Simulation summary

PBEsol+SOC gives K2NiF4-type Ba2RuO4 (I4/mmm) a density of states within about 0.2 eV of the Fermi level of 0.551 states/eV per atom.
r2SCAN+SOC predicts that rhombohedral HfZn3Ga3 (R-3m) (in the VZn3Ga3 lattice) has a density of states within about 0.2 eV of the Fermi level of 0.254 states/eV per atom.
PBEsol+SOC predicts that Cr2MoFe (Fm-3m) (remark: not the ground state) has a density of states within about 0.2 eV of the Fermi level of 1.158 states/eV per atom, a largest spin moment on one atom of 2.139 μB and a largest orbital moment on one atom, in size of 0.058 μB.
MS-PBEl gives trigonal CoNiCuAl3 (P3m1) (biaxially strained by -1.6% in the (11-20) plane) a density of states within about 0.2 eV of the Fermi level of 0.410 states/eV per atom.
HSE06 predicts that trigonal Pt3Ag2Cu (P-3m1) (+2% [11-20] uniaxial strain) has a density of states within about 0.2 eV of the Fermi level of 0.315 states/eV per atom, an energy relative to the unstrained cell of 3.873 meV/atom and a uniaxial stress, positive in tension of 4.192 GPa.
PBEsol predicts that tetragonal Sc4RuAg3 (P4/mmm) has a density of states within about 0.2 eV of the Fermi level of 0.764 states/eV per atom, a shear modulus (Hill average) of 36.28 GPa, a Young's modulus (Hill average) of 97.41 GPa, an elastic constant C11 of 150.2 GPa, an elastic constant C12 of 79.69 GPa and an elastic constant C13 of 88.47 GPa.
LDA predicts that B19 WIr (biaxially strained by +0.8% in the (001) plane) has a density of states within about 0.2 eV of the Fermi level of 0.600 states/eV per atom, a mean Fermi velocity of 6.011 10⁵ m/s, an energy relative to the unstrained cell of 4.168 meV/atom and a mean in-plane stress, positive in tension of 5.961 GPa.
r2SCAN predicts that CdZnGe2Bi4 (I-4) has a density of states within about 0.2 eV of the Fermi level of 0.087 states/eV per atom.
PBEsol+SOC predicts that tetragonal Y3Pd2Al (P4/mmm) has a density of states within about 0.2 eV of the Fermi level of 0.627 states/eV per atom.
HISS gives Mg3Rh2PdIn3 (P-62m) a density of states within about 0.2 eV of the Fermi level of 0.324 states/eV per atom.
HSE06 predicts that orthorhombic AgSn5 (Cmmm) (remark: doubtful: it relaxed to a cell whose proportions differ from the given one's by over 8%) has a density of states within about 0.2 eV of the Fermi level of 0.423 states/eV per atom.
optB86b-vdW predicts that Mg2LaAg (F-43m) has a density of states within about 0.2 eV of the Fermi level of 0.553 states/eV per atom and a mean Fermi velocity of 3.486 10⁵ m/s.